BaSb2O6 (P-31m), neutral Sb vacancy, 27-atom cell
functional: DFT (PBE)
total magnetization of the cell: 5 μB
maximum spin magnetic moment on a single atom: 0.718 μB

Li3NaGe8N12 (Cm)
functional: DFT (PBE)
mean atomic volume: 11.8 A^3/atom

cadmium tin sulfide (Cd2SnS3) (P-3m1), neutral S vacancy defect (VS) (next to 3 Cd and 3 Sn), 24-atom cell, from the pure elements
functional: DFT (PBEsol)
formation energy E_f: 2.13 eV

gallium aluminum oxide (GaAlO3) (R-3), (10-11) surface plane, 8.1 Å film
functional: DFT (PBEsol)
surface formation energy: 1.90 J/m^2

H2CdO2 (P-3m1), neutral H vacancy defect (VH), 30-atom cell
functional: PBE+D3
total magnetization of the cell: 1 μB
maximum spin magnetic moment on a single atom: 0.764 μB

scandium gallium oxide (ScGa3O6) (R3)
functional: SevenNet-0 (machine-learned potential)
B_0: 190 GPa

LaScTa2O8 (P1), N substituting for O (site 3 of 8), 1 in 16
functional: DFT (PBE)
remark: doubtful: it includes the strain energy of another functional's geometry
substitution energy E_sub: 5.06 eV

1T-ZrTe2 (P-3m1), Bi substituting for Te, 1 in 18
functional: r²SCAN+D3(BJ)
a: 3.976 Å
c lattice constant: 6.684 Å
mean dopant-site bond length (CN = 3): 2.992 Å
lattice volume change on a per-atom basis: -0.965 %

Sn2PtS6 (P-3m1)
functional: PBE+D3(BJ)
a: 3.632 Å
c lattice constant: 16.42 Å

Nb2Sc2Sr3BaO12 (P4mm)
functional: DFT (PBE)
mass per unit volume: 5.227 g/cm^3
nearest-neighbor distance averaged over all atoms: 2.155 Å
a: 5.784 Å
c lattice constant: 8.242 Å
average distance from Ba to its 12 nearest neighbors: 2.924 Å
average distance from Sr to its 12 nearest neighbors: 2.904 Å

chalcopyrite BeSiN2 (I-42d), (110) surface, 8.6 Å film
functional: hybrid DFT (HSE06)
calculated E_g (direct): 4.220 eV

Co2NiSi6 (P-3m1), Ge substituting for Si (next to 4 Co), 1 in 24
functional: SevenNet-l3i5 (machine-learned potential)
substitution energy E_sub: 0.68 eV

Pb2SnSTe2 (Cm)
functional: DFT (r2SCAN)
average electron effective mass: 0.18 m_e

hafnium tantalum carbide (HfTaC2) (R-3m), neutral C vacancy defect (VC) (next to 6 Hf), 32-atom cell, from the pure elements
functional: DFT (r2SCAN)
formation energy E_f: 2.00 eV

rhombohedral Sb (R-3m), (0001) surface plane, 11.1 Å film
functional: DFT (PBEsol)
nearest-neighbor distance averaged over all atoms: 2.912 Å
distance between the top and bottom atomic planes of the slab: 8.910 Å
minimum distance between any two atoms: 2.908 Å

ordered Ge0.25Si0.75O2 (Cmmm), neutral Si vacancy defect (VSi) (site 2 of 2), 24-atom cell, from the pure elements
functional: DFT (PBE)
formation energy E_f: 13.40 eV

lanthanum iridium germanide (LaIrGe3) (I4mm), (100) surface plane, 4.4 Å film
functional: DFT (PBEsol)
vacuum work function: 4.30 eV

AlGaNAs (R3m), neutral Ga vacancy defect (VGa), 28-atom cell, from the pure elements
functional: DFT (PBE)
formation energy E_f: -0.60 eV

SnAl7Se6S2 (Cm), far pair
functional: rVV10
calculated largest eigenvalue gap in the neighborhood of the Fermi level: 0.704 eV
calculated gap between the highest occupied and lowest unoccupied levels: 0.000 eV

indium gallium aluminum nitride (In2GaAlN4) (Pm), neutral Al vacancy defect (VAl), 32-atom cell
functional: DFT (r2SCAN)
calculated largest eigenvalue gap in the neighborhood of the Fermi level: 0.385 eV
calculated gap between the highest occupied and lowest unoccupied levels: 0.357 eV

α-Fe, (111) surface plane, 4.0 Å film
functional: PBE+rVV10L
vacuum work function: 4.00 eV
experiment: work function 4.81 eV (bcc, single crystal, (111) face, photoemission)

iridium silicide (IrSi2) (Fm-3m), (111) surface plane, 9.8 Å film
functional: DFT (PBEsol)
electronic DOS in a window of about ±0.2 eV centered on the Fermi energy: 0.599 states/eV per atom

alpha-CdSO4, N substituting for O (NO) (site 3 of 3), 1 in 16
functional: DFT (r2SCAN)
total magnetization of the cell: 1 μB
maximum spin magnetic moment on a single atom: 0.498 μB

3R-MoTe2, two-dimensional crystal, 3 layers
functional: DFT-LDA
remark: doubtful
ionisation energy: 4.97 eV
experiment: MoTe2 (P63/mmc): ionisation energy 4.9 eV ((0001) face, photoemission)